First-principles data

When hexagonal ThV2O7 [No. 194] is calculated with DFT-r2SCAN, the magnetic moment is 0.00 μB per atom. When tetragonal VMnNi2Sb2 [No. 115] is calculated with r2SCAN+rVV10, the magnetic moment is 1.00 μB per atom. We ran DFT-r2SCAN on orthorhombic TiBi2 [No. 70] and found that its magnetic moment is 0.00 μB per atom. When orthorhombic YPdGa2 [No. 63] is calculated with DFT-PBEsol, the formation energy is -0.86 eV per atom. When monoclinic W2MoTe6 [No. 8] is calculated with r2SCAN+rVV10, the volume is 26.0 Å³ per atom. When tetragonal Tl2PtBr4 [No. 123] is calculated with DFT-r2SCAN, the magnetic moment is 0.00 μB per atom. When Sr2CrO3 [Immm] is calculated with DFT-r2SCAN, the calculated band gap is 1.06 eV. When tetragonal BaAgCuS2 [No. 129] is calculated with DFT-r2SCAN, the formation energy is -1.07 eV per atom.